Relaxed structures from a DFT study of interstitial O in InAlP2 (P-4m2)

They can include metastable forms and reference structures, such as a clean host or a free molecule. Learned potentials proposed many of the starting structures, and made any amorphous part.

A periodic cell (Al12In12OP24, charge -2), relaxed in r2SCAN with forces of up to 0.22 eV/Å left:
49
Lattice="-4.0164 -8.0328 -5.6938 4.0164 -8.0328 5.6938 -8.0328 4.0164 5.6938" pbc="T T T"
Al -6.055 -6.047 -2.856
Al -2.03 -10.037 -2.831
Al -2.023 -6.02 -2.819
P -2.041 -12.059 -1.553
P -6.103 -8.031 -1.565
P -2.026 -8.021 -1.538
P -5.994 -4.123 -1.528
P -2.032 -4.014 -1.518
In -4.071 -7.992 -0.061
In -8.067 -3.926 -0.078
In -4.036 -4.04 0.034
In -0.006 -4.015 0.008
In -0.037 -0.017 0.007
In -0.088 -11.96 0.102
In -8.037 -8.067 0.12
In -0.05 -8.091 0.093
P -4.061 -10.041 1.332
P -0.02 -14.069 1.555
P -8.074 -5.97 1.555
P -4.063 -6.042 1.581
P -0.003 -6.008 1.57
P -8.056 -2.009 1.628
P -4.077 -2.011 1.568
P -0.049 -2.012 1.585
P -0.195 -10.025 1.726
Al 1.92 -10.046 2.843
Al -2.029 -5.99 2.847
Al -6.099 -5.985 2.884
Al -6.074 -2.025 2.916
Al -2.07 -2.009 2.864
Al -5.596 -10.038 3.157
Al -2.52 -10.023 3.151
P -2.107 -4.008 4.136
P -6.11 -12.181 4.158
O -4.06 -10.024 4.157
P 1.973 -8.036 4.152
P -6.165 -7.92 4.198
P -1.993 -7.902 4.177
P -6.055 -4.012 4.221
P -6.01 -0.023 4.19
In -4.072 -8.123 5.612
In -0.065 -4.055 5.619
In -0.022 -8.017 5.714
In -4.045 -4 5.813
P -4.091 -6.088 7.26
P -0.049 -6.009 7.255
P -3.905 -2.018 7.383
Al -2.085 -6.085 8.545
Al -5.982 -2.01 8.533

A periodic cell (Al12In12OP24), relaxed in r2SCAN with forces of up to 0.48 eV/Å left:
49
Lattice="-4.0164 -8.0328 -5.6938 4.0164 -8.0328 5.6938 -8.0328 4.0164 5.6938" pbc="T T T"
Al -1.997 -10.058 -2.822
Al -6.015 -6.059 -2.84
Al -1.998 -6.039 -2.819
P -1.966 -12.077 -1.545
P -6.023 -8.066 -1.549
P -2.005 -8.051 -1.524
P -6.025 -4.052 -1.536
P -1.996 -4.034 -1.525
In -8.009 -8.061 0.021
In -4.027 -8.087 0.013
In -4.014 -4.066 0.012
In -12.02 -4.012 0.016
In -8.023 -4.029 0.02
In 0.01 -4.021 0.035
In -0.016 -8.019 0.056
In -0.093 -11.931 0.172
P -3.994 -10.133 1.51
P 0.017 -14.047 1.57
P -4.028 -6.073 1.567
P -8.03 -6.045 1.565
P -0.002 -6.015 1.603
P -4.021 -2.06 1.568
P -8.032 -2.021 1.575
P 0.008 -2.009 1.578
P -0.049 -9.951 1.702
Al -6.021 -10.38 2.717
Al -2.071 -10.046 2.925
Al 2.009 -10.034 2.921
Al -2.025 -6.058 2.875
Al -6.036 -5.956 2.851
Al -6.025 -2.046 2.87
Al -2.008 -2.04 2.855
O -6.02 -9.166 3.922
P -2.014 -4.049 4.147
P -5.996 -12.231 4.182
P -2.068 -8.04 4.207
P 2.012 -8.031 4.196
P -6.045 -4.016 4.186
P -6.012 -0.079 4.18
P -6.039 -7.662 4.493
In -0.014 -8.082 5.711
In -4.018 -4.054 5.69
In 0.024 -4.102 5.661
In -3.966 -7.935 5.878
P -4.029 -2.063 7.218
P 0.006 -6.078 7.256
P -3.987 -5.952 7.378
Al -1.967 -6.133 8.596
Al -6 -2.039 8.56

A periodic cell (Al12In12OP24, charge +2), relaxed in r2SCAN with forces of up to 0.59 eV/Å left:
49
Lattice="-4.0164 -8.0328 -5.6938 4.0164 -8.0328 5.6938 -8.0328 4.0164 5.6938" pbc="T T T"
O -3.105 -6.032 -3.7
Al -6.271 -6.017 -2.785
P -2.135 -12.042 -1.663
P -1.972 -8.063 -1.478
P -6.023 -8.015 -1.539
P -6.048 -4.023 -1.533
P -1.979 -3.989 -1.476
In -8.009 -8.026 0.034
In -4.019 -8.013 0.013
In -8.031 -3.999 0.05
In -4.029 -4.025 0.017
P -0.48 -14.08 1.277
P -4.038 -10.04 1.536
P -0.046 -6.028 1.53
P -0.047 -10.159 1.558
P -8.009 -6.014 1.589
P -4.021 -6.021 1.559
P -7.9 -2.001 1.609
P -3.983 -2.004 1.551
P 0.004 -1.899 1.558
Al 1.978 -10.117 2.812
Al -6.03 -10.04 2.823
Al -10.026 -5.958 2.817
Al -2.069 -10.066 2.858
Al -5.997 -6.013 2.86
Al -2.037 -6.024 2.857
Al -5.932 -2.002 2.891
Al -2.015 -1.975 2.856
Al -9.754 -2.006 3.053
P 1.877 -8.062 4.028
P -6 -12.039 4.142
P -2.046 -8.045 4.12
P -2.026 -3.998 4.113
P -6.004 -8.048 4.15
P -6.002 -4.026 4.176
P -5.99 0.023 4.18
In -8.124 -7.919 5.436
In -0.063 -8.059 5.683
In -4.011 -8.043 5.726
In -7.994 -4.067 5.716
In -3.996 -4.017 5.7
In -0.059 -3.997 5.683
In -7.993 0.038 5.711
P -0.116 -6.024 7.196
P -4.049 -6.024 7.264
P -4.024 -2.011 7.263
Al -2.05 -6.035 8.541
Al -6.065 -2.022 8.472
In -4.106 -4.13 11.119

A periodic cell (Al12In12OP24, charge +1, atomic moments summing to 0.6 μB), relaxed in r2SCAN with forces of up to 0.79 eV/Å left:
49
Lattice="-4.0164 -8.0328 -5.6938 4.0164 -8.0328 5.6938 -8.0328 4.0164 5.6938" pbc="T T T"
In -4.007 -8.039 -5.667
Al -6.034 -6.069 -2.831
Al -2.006 -6.039 -2.788
P -1.929 -12.068 -1.551
P -6.028 -8.073 -1.552
P -2.005 -8.05 -1.512
P -6.03 -4.061 -1.54
P -1.996 -4.031 -1.519
In -8.009 -8.067 0.017
In -4.036 -8.089 0.008
In -4.017 -4.057 0.007
In -8.031 -4.042 0.006
In 0.006 -4.021 0.045
In -0.013 -8.007 0.052
In -0.117 -11.971 0.237
P -3.993 -10.132 1.505
P 0.013 -14.075 1.593
P -4.014 -6.069 1.552
P -8.023 -6.049 1.563
P 0.006 -6.018 1.609
P -8.045 -2.057 1.592
P -4.025 -2.062 1.57
P 0.019 -2.012 1.586
P -0.038 -9.95 1.691
Al -6.016 -10.37 2.705
Al -6.014 -5.897 2.804
Al -2.078 -10.071 2.913
Al 2 -10.036 2.936
Al -2.02 -6.051 2.865
Al -10.016 -6.023 2.874
Al -6.016 -2.034 2.879
Al -2.003 -2.041 2.852
O -6.012 -9.109 3.888
P -1.994 -4.052 4.141
P -6.022 -12.211 4.173
P -2.087 -8.051 4.183
P 1.996 -8.032 4.201
P -6.038 -4 4.19
P -6.021 -0.069 4.184
P -6.047 -7.623 4.463
In -0.026 -8.086 5.723
In 0.042 -4.104 5.661
In -3.997 -4.05 5.679
In -3.915 -7.994 5.929
P -4.027 -2.063 7.223
P -0.005 -6.076 7.253
P -4.017 -5.964 7.355
Al -1.976 -6.131 8.591
Al -5.997 -2.045 8.561

A periodic cell (Al12In12OP24), relaxed in r2SCAN with forces of up to 0.55 eV/Å left:
49
Lattice="-4.0164 -8.0328 -5.6938 4.0164 -8.0328 5.6938 -8.0328 4.0164 5.6938" pbc="T T T"
Al -6.046 -6.051 -2.867
P -6.047 -8.066 -1.584
P -1.97 -8.059 -1.596
P -6.044 -4.042 -1.581
P -2.027 -4.023 -1.556
P -2.029 -12.04 -1.533
In -3.992 -8.139 -0.095
In -4.051 -4.077 -0.014
In -8.017 -4.018 0.006
In -0.036 -3.999 0.02
In -0.009 0.004 0.009
In -0.081 -7.943 0.103
P -3.986 -6.15 1.435
P -4.028 -10.091 1.529
P -0.001 -10.031 1.538
P -8.048 -6.06 1.506
P -4.054 -2.057 1.538
P -8.039 -1.992 1.54
P -0.011 -14.05 1.551
P -0.052 -5.954 1.64
P -0.021 -1.999 1.568
Al -6.005 -6.334 2.666
Al -2.018 -10.068 2.82
Al 1.999 -10.043 2.848
Al -10.032 -6.051 2.826
Al -10.044 -2.011 2.839
Al -2.047 -2.039 2.837
Al -6.05 -1.878 2.838
Al -5.994 -10.101 2.884
Al -2.082 -6.037 2.869
Al 1.988 -6.01 2.886
O -5.78 -5.005 3.714
P -2.025 -8.062 4.124
P 2.002 -8.039 4.141
P -6.023 -12.081 4.165
P -6.013 -8.158 4.162
P -2.087 -4.027 4.16
P -6.055 0.058 4.167
P -6.013 -3.6 4.453
In -0.017 -8.079 5.678
In -8.034 -8.028 5.681
In -4.015 -8.006 5.689
In -0.039 -4.065 5.676
In -4.024 -0.017 5.665
In -3.959 -3.89 5.864
P -0.024 -6.069 7.232
P -4.028 -6.007 7.252
P -3.997 -1.908 7.361
Al -2.021 -6.013 8.545

A periodic cell (Al12In12OP24), relaxed in r2SCAN with forces of up to 0.56 eV/Å left:
49
Lattice="-4.0164 -8.0328 -5.6938 4.0164 -8.0328 5.6938 -8.0328 4.0164 5.6938" pbc="T T T"
O -3.238 -6.144 -3.389
Al -6.243 -6.029 -2.876
P -2.072 -12.034 -1.616
P -6.006 -8.017 -1.564
P -6.038 -4.043 -1.558
P -1.88 -8.098 -1.427
P -1.909 -3.992 -1.446
In -0.074 -12.004 -0.105
In -7.982 -8.036 0.029
In -3.979 -8.022 -0.014
In -8.021 -4.024 0.036
In -3.999 -4.044 -0.013
P -0.442 -14.073 1.275
P -4.034 -10.044 1.541
P -3.981 -2.019 1.541
P -0.008 -10.125 1.583
P -8.001 -6.03 1.579
P -4.008 -6.033 1.555
P 0.004 -6.03 1.574
P -7.92 -2.019 1.587
P 0.038 -1.94 1.576
Al -2.037 -10.07 2.842
Al 1.999 -6.035 2.839
Al -1.986 -1.992 2.838
Al -6.023 -10.052 2.861
Al 1.989 -10.11 2.852
Al -10.009 -5.986 2.856
Al -5.994 -6.035 2.873
Al -2.009 -6.033 2.853
Al -5.943 -2.014 2.883
Al -9.753 -2.035 3.082
P -2.045 -8.055 4.127
P 1.924 -8.077 4.065
P -2.019 -4.009 4.12
P -6.024 -12.053 4.162
P -6.019 -8.048 4.162
P -5.989 -4.03 4.169
P -5.983 -0.003 4.179
In 3.923 -8.097 5.57
In -0.039 -8.059 5.676
In -4.018 -8.05 5.729
In -3.99 -4.026 5.714
In -0.028 -4.005 5.677
In -7.936 -4.071 5.799
In -7.952 0.036 5.786
P -0.155 -6.032 7.198
P -4.052 -6.035 7.262
P -4.011 -2.019 7.266
Al -2.072 -6.037 8.57

A periodic cell (Al12In12OP24), relaxed in r2SCAN with forces of up to 0.53 eV/Å left:
49
Lattice="-4.0164 -8.0328 -5.6938 4.0164 -8.0328 5.6938 -8.0328 4.0164 5.6938" pbc="T T T"
Al -2 -10.06 -2.817
Al -6.021 -6.062 -2.835
Al -2.003 -6.041 -2.81
P -1.956 -12.088 -1.553
P -6.029 -8.069 -1.544
P -2.012 -8.054 -1.518
P -6.027 -4.057 -1.53
P -2 -4.035 -1.518
In -8.008 -8.065 0.036
In -4.036 -8.1 0.022
In -4.017 -4.071 0.022
In -12.029 -4.016 0.024
In -8.023 -4.029 0.027
In 0.006 -4.023 0.042
In -0.022 -8.023 0.057
In -0.084 -11.95 0.165
P -3.982 -10.161 1.493
P 0.013 -14.055 1.578
P -4.036 -6.082 1.574
P -8.029 -6.044 1.575
P -0.003 -6.023 1.604
P -4.026 -2.061 1.575
P -8.035 -2.023 1.584
P 0.003 -2.011 1.586
P -0.045 -9.964 1.694
Al -6.01 -10.376 2.702
Al -2.07 -10.059 2.918
Al 2.007 -10.038 2.923
Al -2.027 -6.065 2.873
Al -6.039 -5.922 2.866
Al -6.028 -2.023 2.879
Al -2.014 -2.045 2.863
O -5.961 -9.064 3.782
P -2.014 -4.06 4.146
P -6 -12.206 4.189
P -2.07 -8.05 4.201
P 2.007 -8.037 4.199
P -6.049 -3.988 4.192
P -6.013 -0.059 4.193
P -6.028 -7.633 4.495
In 0.035 -4.122 5.647
In -0.02 -8.088 5.713
In -4.019 -4.064 5.686
In -3.961 -7.943 5.883
P -4.029 -2.078 7.215
P 0.003 -6.083 7.26
P -3.989 -5.957 7.381
Al -1.97 -6.114 8.605
Al -5.997 -2.05 8.556

A periodic cell (Al12In12OP24), relaxed in r2SCAN with forces of up to 0.63 eV/Å left:
49
Lattice="-4.0164 -8.0328 -5.6938 4.0164 -8.0328 5.6938 -8.0328 4.0164 5.6938" pbc="T T T"
Al -6.008 -6.033 -2.832
O -1.769 -11.315 -2.35
P -5.966 -3.985 -1.61
P -6.034 -8.028 -1.532
P -1.972 -7.98 -1.532
P -1.973 -4.036 -1.534
P -1.979 -12.492 -1.278
In -7.978 -3.893 -0.108
In -8.053 -7.975 0.017
In -4.005 -8.019 -0.017
In -3.996 -4.014 -0.002
In 0.078 -12.132 0.116
P -7.955 -5.871 1.415
P -4.007 -10.024 1.541
P 0.028 -10.042 1.534
P -8.018 -1.949 1.52
P -0.013 -1.948 1.507
P 0.05 -14.127 1.625
P -4.001 -6.019 1.552
P 0.022 -6.031 1.56
P -4.004 -2.013 1.561
Al -9.981 -5.756 2.628
Al -6.031 -10.001 2.823
Al -1.98 -10.018 2.813
Al -6.03 -5.976 2.816
Al -1.989 -6.013 2.841
Al -6.02 -1.98 2.831
Al -1.986 -1.977 2.843
Al 2.005 -6.229 2.861
Al -9.986 -2.001 2.874
P -6.019 -12.009 4.103
P -6.057 -7.992 4.117
P -2.001 -8.021 4.124
P -6.008 -3.983 4.122
P -1.983 -3.995 4.128
P -6.027 0.015 4.142
P 1.994 -8.162 4.162
In -8.026 -12.021 5.651
In -0.016 -8.05 5.706
In -4.025 -7.976 5.654
In -7.991 -4.017 5.687
In -4 -3.964 5.676
In -7.999 0.014 5.726
In -0.048 -4.053 5.769
P -4.01 -5.987 7.224
P -4.037 -1.97 7.249
P -0.005 -6.066 7.291
Al -6.006 -6.091 8.534
Al -2.021 -6.017 8.548

A periodic cell (Al24In24OP48, charge -2), relaxed in r2SCAN with forces of up to 0.15 eV/Å left:
97
Lattice="0 8.0328 11.3876 8.0328 -12.0491 0 8.0328 12.0491 0" pbc="T T T"
In 4.014 -3.974 0.029
In 12.048 -4.044 0.025
In 8.05 -0.023 0.005
In 16.045 -0.022 0.006
In 12.048 4.032 0.002
P 8.048 -10.031 1.527
P 8.012 2.015 1.527
P 12.047 2.013 1.545
P 4.014 5.983 1.543
P 8.015 -6.013 1.556
P 4.014 -1.962 1.561
P 8.033 -2.017 1.569
P 12.045 -2.01 1.557
P 4.015 1.998 1.625
P 8.044 6.037 1.556
P 12.045 6.043 1.562
P 8.028 10.032 1.569
Al 10.041 -6.023 2.825
Al 10.016 2.016 2.82
Al 14.076 2.015 2.82
Al 6.016 6.026 2.826
Al 6.02 -6 2.864
Al 6.007 -2.007 2.858
Al 10.037 -2.011 2.861
Al 2.005 1.998 2.872
Al 6.021 1.996 2.872
Al 10.036 6.049 2.864
Al 6.019 10.039 2.859
Al 10.051 10.042 2.857
P 9.999 -4.034 4.128
P 9.998 0.024 4.119
P 14.095 0.023 4.12
P 2.004 4.025 4.138
P 6.027 4.023 4.136
P 10.045 4.019 4.127
P 14.049 4.019 4.126
P 6.063 8.016 4.127
P 6.043 -4.004 4.171
P 1.977 -0.01 4.172
P 6.054 -0.011 4.173
P 10.019 8.046 4.171
In 12.046 0.057 5.606
In 4.015 7.985 5.611
In 8.027 -8.024 5.672
In 4.015 -0.012 5.684
In 4.016 4.014 5.688
In 8.035 4.025 5.674
In 12.048 4.027 5.691
In 12.047 8.053 5.693
In 8.043 -3.94 5.766
In 8.047 -0.075 5.771
In 8.018 8.11 5.767
In 8.015 11.977 5.77
P 4.014 10.046 6.999
P 8.021 -6.029 7.226
P 4.014 2.002 7.234
P 8.022 2.022 7.222
P 12.046 2.021 7.234
P 4.013 6.019 7.236
P 8.038 6.022 7.227
P 12.047 6.037 7.241
P 8.038 14.073 7.222
P 12.045 10.046 7.256
P 8.176 -2.011 7.385
P 7.884 10.041 7.386
Al 6.074 -2.004 8.5
Al 6.021 1.992 8.534
Al 10.018 2.065 8.531
Al 1.985 5.975 8.53
Al 6.036 5.974 8.532
Al 10.034 6.05 8.539
Al 14.057 6.049 8.54
Al 9.983 10.046 8.502
Al 10.036 14.042 8.534
Al 6.039 14.115 8.529
Al 10.524 -2.005 8.835
Al 5.54 10.045 8.832
P 6.005 -0.01 9.826
P 9.98 0.131 9.848
P 2.018 3.983 9.84
P 6.012 3.981 9.841
P 10.047 4.058 9.841
P 14.049 4.057 9.842
P 1.946 7.91 9.847
P 6.083 7.91 9.847
P 10.05 8.051 9.831
P 14.046 8.051 9.831
O 4.015 10.048 9.839
P 10.057 12.041 9.827
P 6.083 12.179 9.845
In 4.015 8.121 11.303
In 4.015 11.949 11.303
In 8.007 0.028 11.379
In 8.029 4.024 11.385
In 12.048 8.032 11.384
In 8.055 12.075 11.381
In 8.034 16.073 11.385

A periodic cell (Al24In24OP48), relaxed in r2SCAN with forces of up to 0.27 eV/Å left:
97
Lattice="0 8.0328 11.3876 8.0328 -12.0491 0 8.0328 12.0491 0" pbc="T T T"
In 4.019 -4.004 0.017
In 8.016 -3.982 0.033
In 12.068 -3.978 0.031
In 8.032 0.014 0.014
In 12.056 0.019 0.011
In 8.021 4.022 0.004
In 12.052 4.025 0.004
In 8.035 8.044 0.014
In 7.944 -7.902 0.148
In 4.099 4.15 0.153
P 8.038 -10.025 1.535
P 4.007 2.025 1.536
P 4.009 -1.985 1.555
P 8.025 -1.982 1.579
P 12.059 -1.977 1.575
P 8.029 2.021 1.558
P 12.05 2.024 1.557
P 8.038 6.03 1.559
P 12.04 6.032 1.559
P 8.037 10.061 1.554
P 7.991 -5.92 1.672
P 4.056 6.139 1.673
Al 2.005 2.025 2.846
Al 6.014 2.01 2.844
Al 14.062 2.011 2.843
Al 5.973 -5.995 2.901
Al 10.039 -5.996 2.898
Al 6.008 -1.991 2.862
Al 10.042 -1.993 2.858
Al 10.039 2.022 2.851
Al 10.038 6.032 2.861
Al 6.071 6.058 2.901
Al 6.038 10.061 2.863
Al 10.038 10.052 2.86
P 2.008 0.016 4.147
P 10.042 0.015 4.145
P 6.034 4.016 4.14
P 14.052 4.016 4.143
P 5.981 -3.993 4.163
P 10.037 -3.994 4.168
P 6.022 0.014 4.155
P 14.06 0.017 4.157
P 2.007 4.021 4.154
P 10.043 4.023 4.154
P 10.043 8.043 4.157
P 6.073 8.058 4.165
In 8 -4.055 5.672
In 4.014 -0.003 5.703
In 8.042 -0.005 5.696
In 12.04 -0.009 5.699
In 4.029 3.999 5.691
In 8.033 4.017 5.701
In 12.053 4.016 5.703
In 4.048 7.997 5.665
In 8.052 8.05 5.732
In 12.034 8.047 5.731
In 8.035 12.045 5.704
In 8.021 16.048 5.697
P 8.024 -6.054 7.238
P 8.011 -2.049 7.199
P 4.028 5.999 7.234
P 4.04 9.993 7.198
P 4.016 2.001 7.253
P 8.035 2.007 7.254
P 12.04 2.006 7.253
P 8.037 6.025 7.261
P 12.044 6.024 7.261
P 8.034 10.052 7.273
P 12.049 10.053 7.274
P 8.026 14.047 7.255
Al 10.043 -2.313 8.397
Al 10.036 2.133 8.55
Al 2.009 5.894 8.518
Al 6.023 6.017 8.549
Al 14.058 6.018 8.548
Al 10.036 14.017 8.546
Al 6.04 -2.014 8.553
Al 6.024 2.004 8.554
Al 10.039 6.062 8.563
Al 6.006 10.034 8.552
Al 10.039 10.054 8.56
Al 6.014 14.054 8.554
O 10.05 -1.095 9.594
P 6.028 4.011 9.849
P 14.058 4.013 9.85
P 2.01 7.844 9.808
P 6.033 8.028 9.839
P 14.056 8.028 9.839
P 6.046 0.001 9.856
P 2.012 3.942 9.853
P 10.043 4.089 9.889
P 10.042 8.059 9.854
P 5.997 12.048 9.852
P 10.037 12.039 9.86
P 10.037 0.398 10.173
In 8.049 -4.005 11.363
In 4.005 8.045 11.364

A periodic cell (Al24In24OP48), relaxed in r2SCAN with forces of up to 0.27 eV/Å left:
97
Lattice="0 8.0328 11.3876 8.0328 -12.0491 0 8.0328 12.0491 0" pbc="T T T"
In 4.021 -4.01 0.012
In 8.015 -3.986 0.031
In 12.073 -3.981 0.029
In 8.034 0.008 0.011
In 12.057 0.014 0.008
In 8.037 8.036 0.009
In 7.954 -7.922 0.133
In 4.102 4.139 0.151
P 8.04 -10.036 1.534
P 4.011 2.016 1.537
P 8.044 6.019 1.549
P 4.013 -1.99 1.55
P 8.027 -1.987 1.576
P 12.06 -1.981 1.573
P 8.033 2.015 1.554
P 12.051 2.021 1.552
P 12.043 6.024 1.552
P 8.039 10.053 1.551
P 7.998 -5.936 1.657
P 4.059 6.131 1.666
Al 2.007 2.016 2.845
Al 6.02 2.003 2.843
Al 10.042 2.014 2.849
Al 14.062 2.006 2.841
Al 5.979 -6.005 2.889
Al 10.041 -6.005 2.89
Al 6.011 -1.994 2.859
Al 10.043 -2 2.856
Al 6.077 6.047 2.891
Al 10.042 6.024 2.856
Al 10.041 10.046 2.855
Al 6.039 10.059 2.858
P 5.984 -4.003 4.149
P 2.011 0.008 4.146
P 10.043 0.007 4.144
P 2.009 4.013 4.15
P 6.038 4.01 4.137
P 10.046 4.016 4.149
P 14.054 4.01 4.14
P 6.082 8.049 4.148
P 10.045 8.037 4.15
P 10.039 -4.004 4.16
P 6.029 0.009 4.155
P 14.059 0.014 4.156
In 4.058 7.977 5.644
In 7.998 -4.066 5.661
In 4.019 -0.008 5.699
In 8.048 -0.012 5.701
In 12.038 -0.02 5.703
In 4.031 3.992 5.687
In 8.037 4.01 5.699
In 12.054 4.006 5.701
In 8.054 8.044 5.723
In 12.039 8.038 5.72
In 8.035 12.042 5.701
In 8.023 16.042 5.694
P 8.027 -6.058 7.235
P 8.008 -2.065 7.189
P 4.019 1.995 7.25
P 4.027 5.992 7.229
P 4.055 9.966 7.175
P 8.042 2.003 7.258
P 12.037 1.998 7.257
P 8.039 6.021 7.255
P 12.045 6.018 7.255
P 8.038 10.047 7.266
P 12.051 10.043 7.264
P 8.028 14.043 7.253
Al 10.053 -2.314 8.369
Al 6.04 -2.024 8.544
Al 2.01 5.906 8.519
Al 6.024 6.01 8.542
Al 14.059 6.01 8.541
Al 6.009 10.023 8.542
Al 10.039 14.02 8.543
Al 6.027 1.997 8.551
Al 10.039 2.165 8.561
Al 10.041 6.074 8.557
Al 10.043 10.055 8.553
Al 6.014 14.047 8.551
O 10.107 -1.006 9.45
P 6.048 -0.011 9.848
P 2.014 3.948 9.848
P 6.03 4.006 9.844
P 14.06 4.007 9.845
P 2.011 7.864 9.808
P 6.036 8.02 9.835
P 14.057 8.02 9.834
P 5.995 12.038 9.844
P 10.044 4.115 9.893
P 10.045 8.065 9.852
P 10.04 12.039 9.852
P 10.048 0.417 10.163
In 0.012 8.034 11.362
In 4.012 8.04 11.362
In 8.021 12.045 11.381
In 12.056 12.052 11.384

A periodic cell (Al24In24OP48), relaxed in r2SCAN with forces of up to 0.33 eV/Å left:
97
Lattice="0 8.0328 11.3876 8.0328 -12.0491 0 8.0328 12.0491 0" pbc="T T T"
In 8 -8.018 0.044
In 4.006 0.016 0.002
In 12.056 -0.006 0.01
In 16.059 0.006 0.018
In 3.999 4.002 0.013
In 8.048 4.008 0.013
In 12.086 4.017 0.05
In 8.036 8.026 -0.001
P 8.099 -5.902 1.434
P 4.011 -1.986 1.544
P 8.038 -1.981 1.53
P 12.014 6.101 1.49
P 8 -10.046 1.588
P 12.046 -2.024 1.554
P 3.999 2.006 1.571
P 8.033 2.009 1.569
P 12.069 1.988 1.587
P 4.013 6.015 1.553
P 8.035 6.02 1.555
P 8.03 10.028 1.552
Al 6.057 -5.765 2.635
Al 10.024 -6.004 2.834
Al 10.034 -2.003 2.844
Al 6.027 -1.944 2.826
Al 6.021 5.99 2.844
Al 10.047 6.043 2.843
Al 6.022 9.937 2.845
Al 10.039 10.047 2.845
Al 14.049 1.761 2.909
Al 1.985 2.006 2.866
Al 6.015 2.016 2.855
Al 10.045 2.006 2.863
O 14.263 4.749 3.363
P 10.046 -4.009 4.138
P 6.032 -3.925 4.118
P 6.029 0.025 4.15
P 1.966 4.027 4.145
P 10.054 4.027 4.143
P 10.039 8.043 4.139
P 2.006 -0.004 4.157
P 10.044 -0.003 4.153
P 6.015 4.005 4.154
P 6.026 7.967 4.154
P 6.026 11.859 4.209
P 14.073 3.572 4.425
In 8.034 -4.022 5.674
In 4.02 -0.002 5.7
In 8.033 -0.013 5.703
In 12.031 -0.046 5.726
In 3.991 4.015 5.687
In 8.034 4.012 5.69
In 4.013 8.022 5.696
In 8.037 8.019 5.696
In 12.058 8.046 5.664
In 8.052 11.997 5.725
In 11.983 3.958 5.791
In 8.102 15.955 5.837
P 8.022 -6.032 7.229
P 8.028 -2.028 7.247
P 4.016 2.005 7.249
P 8.034 1.998 7.246
P 4.006 6.019 7.243
P 8.038 6.016 7.242
P 12.065 6.044 7.22
P 12.051 10.033 7.243
P 12.034 1.937 7.307
P 4.007 10.006 7.274
P 8.041 10.001 7.274
P 8.067 13.948 7.345
Al 6.021 -2.016 8.546
Al 6.024 2.007 8.543
Al 1.992 6.029 8.53
Al 6.019 6.029 8.527
Al 10.061 6.038 8.512
Al 14.057 6.018 8.541
Al 10.025 -2.024 8.558
Al 10.021 1.966 8.57
Al 6.022 10.028 8.556
Al 10.055 10.025 8.559
Al 6.024 14.019 8.581
Al 10.076 14.007 8.594
P 6.024 -0.005 9.84
P 1.987 4.017 9.807
P 6.022 4.032 9.815
P 10.092 4.027 9.776
P 14.061 4.005 9.83
P 1.993 8.02 9.847
P 6.021 8.025 9.845
P 10.056 8.019 9.842
P 14.06 8.025 9.841
P 10.01 -0.033 9.872
P 6.024 12.019 9.873
P 10.079 12.009 9.884
In 3.99 4.078 11.337
In 8.083 4.107 11.286
In 12.051 4.007 11.385
In 8.04 8.058 11.382

A periodic cell (Al24In24OP48), relaxed in r2SCAN with forces of up to 0.30 eV/Å left:
97
Lattice="0 8.0328 11.3876 8.0328 -12.0491 0 8.0328 12.0491 0" pbc="T T T"
In 4.015 -4.021 0.011
In 8.043 -4.015 0.015
In 12.034 -4.033 0.013
In 8.032 0.007 0.011
In 12.05 -0.007 0.011
In 16.055 -0.011 0.004
In 8.056 4.041 0.037
In 12.039 4.024 0.024
In 8.032 8.037 0.01
P 8.022 -10.063 1.548
P 8.011 -6.06 1.52
P 4.024 1.982 1.539
P 4.061 5.939 1.462
P 4.014 -2.016 1.559
P 8.037 -2 1.569
P 12.032 -2.015 1.567
P 8.036 2.017 1.567
P 12.044 2.008 1.565
P 8.032 6.044 1.579
P 12.048 6.028 1.571
P 8.021 10.038 1.563
Al 10.068 -6.317 2.677
Al 2.007 1.902 2.829
Al 5.999 6.015 2.849
Al 6.03 -6.032 2.856
Al 6.022 -2.012 2.859
Al 10.034 -1.839 2.872
Al 6.02 2.004 2.853
Al 14.055 2.003 2.856
Al 10.04 2.069 2.865
Al 10.039 6.048 2.86
Al 6.008 10.038 2.862
Al 10.033 10.014 2.851
O 10.28 -4.989 3.724
P 2.004 3.863 4.119
P 6.03 4.014 4.145
P 14.052 4.014 4.146
P 6.034 -4.02 4.155
P 2.013 -0.057 4.157
P 6.026 -0.003 4.152
P 14.056 -0.002 4.156
P 10.042 0.112 4.201
P 10.042 4.059 4.16
P 5.983 8.03 4.157
P 10.037 8.032 4.16
P 10.062 -3.593 4.465
In 8.039 -8.031 5.676
In 4.019 0.019 5.711
In 8.012 0.037 5.726
In 12.069 0.043 5.726
In 4.006 4.037 5.672
In 8.03 4.031 5.705
In 12.052 4.039 5.707
In 8.017 8.031 5.686
In 12.047 8.046 5.701
In 8.035 12.056 5.705
In 7.957 -3.926 5.806
In 4.101 8.177 5.865
P 8.035 -6.018 7.232
P 4.011 2.038 7.249
P 4.006 6.044 7.237
P 8.045 10.038 7.242
P 8.038 14.071 7.249
P 8.003 -1.93 7.33
P 8.024 2.036 7.272
P 12.057 2.044 7.272
P 8.027 6.036 7.251
P 12.047 6.044 7.252
P 12.047 10.054 7.254
P 4.062 10.166 7.378
Al 2.002 6.04 8.542
Al 6.016 6.027 8.542
Al 10.036 6.039 8.546
Al 14.058 6.03 8.541
Al 5.99 -1.982 8.583
Al 10.034 -1.982 8.584
Al 6.01 2.031 8.557
Al 10.039 2.025 8.554
Al 10.041 10.046 8.551
Al 6.085 10.072 8.59
Al 6.038 14.083 8.555
Al 10.04 14.07 8.553
P 5.994 0.022 9.85
P 2.008 4.033 9.843
P 10.036 4.033 9.843
P 2.006 8.038 9.846
P 6.033 8.034 9.836
P 10.042 8.039 9.849
P 14.052 8.036 9.839
P 6.092 12.073 9.842
P 10.043 12.059 9.844
P 10.034 0.019 9.855
P 6.026 4.033 9.856
P 14.056 4.037 9.853
In 4.063 11.986 11.325
In 8.004 -0.031 11.372
In 4.026 8.013 11.386
